1. non-crystalline Hf33.33O66.67 (at.%), O vacancy defect (VO), average over sites: HSE06 (remark: this method missed its lab check; a learned potential made the glass; only 3 of 12 sites gave a value) vertical transition level (+2 → +1) relative to the valence band maximum 5.38 eV, vertical (Franck–Condon) +2 → +1 transition level below the CBM 0.20 eV
2. non-crystalline Ge40As10Te43S7: r²SCAN+rVV10 (remark: a learned potential made the glass) harmonic lattice specific heat C_V at 500 K 0.262 J g⁻¹ K⁻¹, harmonic lattice specific heat C_V at 600 K 0.263 J g⁻¹ K⁻¹